Simulation summary

With r2SCAN, we obtain for lithium- and niobium-codoped wurtzite GaN, with 4.17% and 4.17% of cation sites occupied, respectively (unstressed, disorder represented by a single Ga44Li2Nb2N48 quasirandom cell) (remark: the same calculation in r2SCAN+rVV10 missed its lab check) a high-frequency dielectric constant perpendicular to the c axis of 5.56 and a high-frequency dielectric constant parallel to the c axis of 5.77.
With r2SCAN, we obtain for wurtzite Zn0.67Mg0.33O with S on 2.08% of the anion sites (stress-free, one quasi-random Zn32Mg16O47S cell) (remark: the same calculation in r2SCAN+rVV10 missed its lab check) a high-frequency dielectric constant perpendicular to the c axis of 3.68 and a high-frequency dielectric constant parallel to the c axis of 3.75.
Calculations on wurtzite AlN with La on 33.3% of the cation sites (stress-free, one quasi-random Al32La16N48 cell) with PBEsol (remark: the same calculation in r2SCAN+rVV10 missed its lab check) yield a high-frequency dielectric constant perpendicular to the c axis of 6.69 and a high-frequency dielectric constant parallel to the c axis of 6.64.
With r2SCAN, we obtain for wurtzite Al0.67Sc0.33N with B on 4.17% of the cation sites (stress-free, one quasi-random Al30Sc16B2N48 cell) (remark: the same calculation in r2SCAN+rVV10 missed its lab check) a high-frequency dielectric constant perpendicular to the c axis of 5.03 and a high-frequency dielectric constant parallel to the c axis of 5.28.